According to PBEsol, C at the bcc Mo Σ19(116)[1-10] STGB (1.63 at/nm² of solute) (remark: the same calculation in r2SCAN missed its lab check) has a segregation energy at the most favorable segregation site, referenced to the lowest-energy bulk Mo site (negative means segregation is favorable) of -2.54 eV.